crystal	symmetry	system	method	result	experiment
Ti3MoAl2N2	P3m1	-	r2SCAN meta-GGA	volume 13.0 Å³/atom	-
TiCoCu2	P4mm	-	PET-OMat-S (machine-learned potential)	volume 12.6 Å³/atom	-
rutile-type osmium(IV) oxide	-	at 10 GPa	r2SCAN meta-GGA	density of states within about 0.2 eV of the Fermi level 0.354 states/eV per atom	-
cadmium(II) telluride (CdTe)	-	+3% uniaxial strain along [001]	DFT (PBEsol)	theoretical band gap 0.55 eV	unstrained CdTe (F-43m): band gap = 1.5 eV (bulk)